First-principles data

Compound	Space group	Functional	Remark	ΔEf [eV per atom]
Cu2SnCl6	R3	rVV10	-	-0.89
tetragonal MgZrGa₂ intermetallic	P4/mmm, #123	r²SCAN	-	-0.49
InGa5Al2P8	R3m	DFT-LDA	doubtful: it includes the strain energy of another functional's geometry	-0.43
tetragonal Hf₃Zn₂In intermetallic	P4/mmm, #123	HSE	-	-0.16